Simulation summary

At the PBEsol level, β-zirconium monosilicide (Cmcm) shows a density of states N(E) averaged over approximately E<sub>F</sub> ± 0.2 eV of 0.268 states/eV per atom and a ⟨v<sub>F</sub>⟩ of 4.922 10⁵ m/s.
At the LDA level, a (110) film of Pd2AuBi (about 9 Å thick, with Pt for the outermost Au) (remark: doubtful) shows a density of states N(E) averaged over approximately E<sub>F</sub> ± 0.2 eV of 0.467 states/eV per atom.
According to r2SCAN, a Mg<sub>5</sub>Bi(10-10) slab (R32) (8.0 Å film) has a density of states N(E) averaged over approximately E<sub>F</sub> ± 0.2 eV of 0.404 states/eV per atom.
At the HSE06 level, an Y<sub>2</sub>ScRh<sub>3</sub>(010) slab (Cmmm) (14.1 Å film) (remark: doubtful) shows a density of states N(E) averaged over approximately E<sub>F</sub> ± 0.2 eV of 0.486 states/eV per atom.
At the HISS level, the (0001) surface of Ag8Cu (R-3) (20.8 Å film) shows a density of states N(E) averaged over approximately E<sub>F</sub> ± 0.2 eV of 0.228 states/eV per atom.
At the mBEEF level, a ZrV<sub>2</sub>B<sub>2</sub>(100) slab (I4/mmm) (5.1 Å film) (remark: doubtful) shows a density of states N(E) averaged over approximately E<sub>F</sub> ± 0.2 eV of 0.692 states/eV per atom, a spin polarisation near the Fermi level of -5.15 % and a max. atomic spin moment m<sub>s</sub> of 1.483 μB.
At the N12 level, copper germanium sulfide (Cu<sub>2</sub>GeS<sub>3</sub>) (Imm2) shows a density of states N(E) averaged over approximately E<sub>F</sub> ± 0.2 eV of 0.067 states/eV per atom.
At the HSE06 level, CeSn (P6<sub>3</sub>/mmc) shows a density of states N(E) averaged over approximately E<sub>F</sub> ± 0.2 eV of 0.456 states/eV per atom and a ⟨v<sub>F</sub>⟩ of 2.252 10⁵ m/s.
According to r2SCAN, a Pd<sub>6</sub>ZnSi(100) slab (I4/mmm) (8.1 Å film) has a density of states N(E) averaged over approximately E<sub>F</sub> ± 0.2 eV of 0.533 states/eV per atom.
At the r2SCAN level, the (100) surface of CaGa4 (I4/mmm) (10.8 Å film) (remark: doubtful) shows a density of states N(E) averaged over approximately E<sub>F</sub> ± 0.2 eV of 0.338 states/eV per atom.
According to PBEsol, SrMgIn<sub>3</sub> (I-4m2) has a density of states N(E) averaged over approximately E<sub>F</sub> ± 0.2 eV of 0.266 states/eV per atom.
According to HSE06, an Au<sub>8</sub>Ag(110) slab (I4/mmm) (6.1 Å film) (remark: doubtful) has a density of states N(E) averaged over approximately E<sub>F</sub> ± 0.2 eV of 0.282 states/eV per atom.
At the optB88-vdW level, Mg<sub>5</sub>In<sub>2</sub>Ga (I4/mmm) shows a density of states N(E) averaged over approximately E<sub>F</sub> ± 0.2 eV of 0.407 states/eV per atom.
According to r2SCAN, a RuAl<sub>6</sub>Si<sub>2</sub>(10-10) slab (P-62m) (11.7 Å film) has a density of states N(E) averaged over approximately E<sub>F</sub> ± 0.2 eV of 0.198 states/eV per atom.
At the HSEsol level, an Y<sub>4</sub>ScAg<sub>5</sub>(110) slab (P4/mmm) (9.9 Å film) shows a density of states N(E) averaged over approximately E<sub>F</sub> ± 0.2 eV of 0.778 states/eV per atom.
According to LDA, SnGe2 (Imma) has a density of states N(E) averaged over approximately E<sub>F</sub> ± 0.2 eV of 0.096 states/eV per atom.
At the r2SCAN level, the (110) surface of Sc2IrAg (Fm-3m) (9.3 Å film) shows a density of states N(E) averaged over approximately E<sub>F</sub> ± 0.2 eV of 0.645 states/eV per atom.
According to HSE06, an AuAsTe(001) slab (P-1) (12.1 Å film) has a density of states N(E) averaged over approximately E<sub>F</sub> ± 0.2 eV of 0.326 states/eV per atom.
According to WC, the (101) surface of MnFe2F8 (I-42m) (8.7 Å film) (remark: not the ground state) has a density of states N(E) averaged over approximately E<sub>F</sub> ± 0.2 eV of 0.399 states/eV per atom, a spin polarisation near the Fermi level of -20.66 % and a max. atomic spin moment m<sub>s</sub> of 4.657 μB.
According to LDA, the (010) surface of NiCuAl (Cmcm) (11.7 Å film) (remark: doubtful) has a density of states N(E) averaged over approximately E<sub>F</sub> ± 0.2 eV of 0.510 states/eV per atom.
According to HSE06, a (110)-oriented slab of ScAuAg (about 7 Å thick) has a density of states N(E) averaged over approximately E<sub>F</sub> ± 0.2 eV of 0.524 states/eV per atom.
At the PBEsol+SOC level, a (001)-oriented slab of yttrium monosulfide (YS) (about 11 Å thick, with Lu for the outermost Y) shows a density of states N(E) averaged over approximately E<sub>F</sub> ± 0.2 eV of 0.530 states/eV per atom.
At the vdW-DF3-opt1 level, the (010) surface of Y3GeTe2 (C2/m) (19.0 Å film) shows a density of states N(E) averaged over approximately E<sub>F</sub> ± 0.2 eV of 0.418 states/eV per atom.
At the HISS+SOC level, a CaPtAuAl<sub>2</sub>(100) slab (P4/nmm) (6.4 Å film) (remark: doubtful) shows a density of states N(E) averaged over approximately E<sub>F</sub> ± 0.2 eV of 0.287 states/eV per atom.
According to r2SCAN+SOC, Pt<sub>2</sub>Cu<sub>3</sub> (P4<sub>2</sub>/m) has a density of states N(E) averaged over approximately E<sub>F</sub> ± 0.2 eV of 0.551 states/eV per atom.
According to r2SCAN+D3(BJ), an Y<sub>4</sub>SeS<sub>2</sub>(10-11) slab (R-3m) (10.0 Å film) has a density of states N(E) averaged over approximately E<sub>F</sub> ± 0.2 eV of 0.635 states/eV per atom.
According to SG4, the (100) surface of YRh3P (I4mm) (3.9 Å film) has a density of states N(E) averaged over approximately E<sub>F</sub> ± 0.2 eV of 0.570 states/eV per atom.
According to HSE06, the (111) surface of Se (Pm-3m) (6.4 Å film) has a density of states N(E) averaged over approximately E<sub>F</sub> ± 0.2 eV of 0.468 states/eV per atom.
At the r2SCAN level, a Pd<sub>5</sub>Au<sub>4</sub>Ag<sub>2</sub>(010) slab (P-1) (4.8 Å film) (remark: doubtful) shows a density of states N(E) averaged over approximately E<sub>F</sub> ± 0.2 eV of 0.748 states/eV per atom.
At the r2SCAN+SOC level, the (110) surface of MgZr3Pt2PdAl2 (Amm2) (5.2 Å film) shows a density of states N(E) averaged over approximately E<sub>F</sub> ± 0.2 eV of 0.720 states/eV per atom.
According to r2SCAN+D4, an Ag<sub>4</sub>CuIn(11-20) slab (P3m1) (8.8 Å film) (remark: doubtful) has a density of states N(E) averaged over approximately E<sub>F</sub> ± 0.2 eV of 0.393 states/eV per atom.
At the vdW-DF3-opt1 level, the (110) surface of Ti3AuAl2 (P4/mmm) (8.0 Å film) shows a density of states N(E) averaged over approximately E<sub>F</sub> ± 0.2 eV of 1.262 states/eV per atom.